r2SCAN predicts that C on a Si site at the Σ5 (310)[001] symmetric tilt grain boundary of CaF2-type CoSi<sub>2</sub> (0.89 nm² per solute atom) (remark: not checked against measurements; the host has moments that may be an artifact; the fracture surfaces are metastable) has a change in Griffith work of interfacial separation per solute atom (Rice-Wang, negative if embrittling), solute kept at the site where cleavage finds it of 0.31 eV, a Δ(2γ_int), solute left at its as-cleaved site of 0.06 J m⁻² and an E<sub>seg</sub>^FS (substitutional in bulk CoSi<sub>2</sub> → as-cleaved surface site, negative = bound) of -1.82 eV. r2SCAN gives Y substituting for Al at the (10-14) twin boundary in corundum Al2O3 (charge 0, GB area of 0.67 nm² per solute atom) (remark: not checked against measurements; the fracture surfaces are metastable) a Rice-Wang strengthening energy per solute atom (positive = strengthening, negative = embrittling), solute in its most stable site on either fracture surface of -1.08 eV, a change in work of separation per area, solute in the most favourable surface site on either side of the fracture of -0.26 J m⁻² and a ΔE<sub>seg</sub>,surf vs substitutional site in bulk Al<sub>2</sub>O<sub>3</sub>, most stable site on either fracture surface, negative if bound of -3.23 eV. RPBE gives P in place of an interfacial Ni atom in the NiAl(110)/Ru(0001) coincidence cell (areal solute density 1/0.93 nm⁻², commensurate 8:15 surface cells, θ = 30°, ε(Ru) = -0.2%, -2.2%) (remark: the same calculation in r2SCAN missed its lab check; an idealized interface, with no sites tried inside the Ru; the conductor would break within itself first) a free-surface minus interface segregation energy per solute atom (Rice-Wang, negative = embrittling), with the solute on the NiAl fracture surface of 0.30 eV. PBEsol gives O at the [-111] Σ13 (431) symmetric tilt grain boundary in bcc Mo (1.01 nm² per solute atom) (remark: only its sign in r2SCAN was checked against measurements) a change in Griffith work of interfacial separation per solute atom (Rice-Wang, negative if embrittling), solute kept at the site where cleavage finds it of -1.81 eV.